Calculated properties

| Crystal | Case | Functional | Remark | Change in the ferromagnetic slab's spin moment on coating [μB per molecule] |
|---|---|---|---|---|
| bare Co(0001) | ordered monolayer of the alcohol C8H18O (R-OH → RO* + ½ H2, R = octyl), 5.44 molecules per nm², 2 per cell | BEEF-vdW on rev-vdW-DF2 geometries | not checked against measurements; uncertain by about 0.2 μB | 0.0 |